[DFT-PBEsol] (101) Sc3Pt2In surface in P4/mmm, No. 123, 9.4 Å film: surface formation energy = 1.64 J m-2
[MACE-MPA-0 (machine-learned potential)] MgBi2 in C2/m, (001) surface, 8.6 Å film: surface formation energy = 0.19 J m-2
[BEEF-vdW] PdFeOTe in P4/nmm, (101) surface, 10.5 Å film (remark: doubtful: it includes the strain energy of another functional's geometry): surface formation energy = 0.58 J m-2
[r2SCAN+SOC] (010) MgCd2Te3 surface in Cc, No. 9, 6.9 Å film (remark: doubtful: it includes the strain energy of another functional's geometry): surface formation energy = 0.34 J m-2
[DFT (r2SCAN)] Sc3PtZn3Si2 in P-62m, (10-10) surface, 11.3 Å film: surface formation energy = 1.63 J m-2
[r2SCAN+SOC] (101) Sc5Au4In surface in P4/mmm, No. 123, 9.9 Å film (remark: doubtful: it includes the strain energy of another functional's geometry): surface formation energy = 1.48 J m-2
[HISS] (100) cuprous oxide surface in P4_32_12, No. 96, 3.7 Å film (remark: doubtful: it includes the strain energy of another functional's geometry): surface formation energy = 0.98 J m-2
[hybrid DFT (HSE06)] (110) Ca2PdAu surface in Fm-3m, No. 225, 12.5 Å film (remark: doubtful: it includes the strain energy of another functional's geometry): surface formation energy = 0.66 J m-2
[DFT-PBEsol] (110) HfTi2AlN surface in Cmcm, No. 63, 6.0 Å film: surface formation energy = 2.51 J m-2
[DFT (r2SCAN)] RhAuIn4 in P4/mmm, (101) surface, 7.4 Å film: surface formation energy = 0.80 J m-2
[DFT-PBEsol] (001) β-antimony tetroxide surface, 3.9 Å film: surface formation energy = 0.97 J m-2
[hybrid DFT (HSE06)] (110) Nb2MoZn surface in P4/mmm, No. 123, 4.6 Å film (remark: doubtful: it includes the strain energy of another functional's geometry): surface formation energy = 2.29 J m-2
[DFT-PBEsol] (100) YbCu2Si2 surface in I4/mmm, No. 139, 3.9 Å film: surface formation energy = 1.62 J m-2
[hybrid DFT (HSE06)] (110) Mg3ZnAl surface in C2/m, No. 12, 12.5 Å film (remark: doubtful: it includes the strain energy of another functional's geometry): surface formation energy = 0.70 J m-2
[DFT-PBEsol] (101) Mg5La4Y surface in P4/mmm, No. 123, 11.4 Å film: surface formation energy = 0.97 J m-2
[BEEF-vdW] Pd2P in Fm-3m, (111) surface, 19.6 Å film (remark: doubtful: it includes the strain energy of another functional's geometry): surface formation energy = 0.77 J m-2
[PET-MAD-S 1.6 (machine-learned potential)] (100) Au8In surface in C2/m, No. 12, 17.2 Å film: surface formation energy = 0.98 J m-2
[hybrid DFT (HSE06)] InGa2B2Sb5 in R3m, (11-20) surface, 4.1 Å film (remark: doubtful: it includes the strain energy of another functional's geometry): surface formation energy = 0.31 J m-2
[DFT (r2SCAN)] (100) W4Mn surface in I4/m, No. 87, 3.4 Å film: surface formation energy = 3.24 J m-2
[DFT (LDA)] (11-20) YNi2CuGa4 surface in R-3m, No. 166, 6.1 Å film (remark: doubtful: it includes the strain energy of another functional's geometry): surface formation energy = 1.43 J m-2
[DFT-PBEsol] (100) Hf2CuGe2 surface in C2/m, No. 12, 8.9 Å film: surface formation energy = 2.04 J m-2
[DFT-PBEsol] (001) potassium hexafluoroantimonate surface in Fm-3m, No. 225, 13.6 Å film: surface formation energy = 0.07 J m-2
[vdW-DF3-opt2] BaSrZnP2 in Cmc21, (010) surface, 8.3 Å film (remark: doubtful: it includes the strain energy of another functional's geometry): surface formation energy = 0.79 J m-2
[DFT (r2SCAN)] (10-10) HfV2B6 surface in P6/mmm, No. 191, 9.1 Å film: surface formation energy = 3.43 J m-2